Formula, Symmetry, Method, Result
Zn6TeS4Se, Cm, DFT-r2SCAN, average volume per atom 21.4 Å³/atom
calcium manganese oxide CaMn2O8, P-3m1, rVV10, formation energy -1.78 eV per atom